Computed values

PtCd<sub>2</sub>In intermetallic (P6<sub>3</sub>/mmc, No. 194), (10-10) facet by RPBE → work function 3.80 eV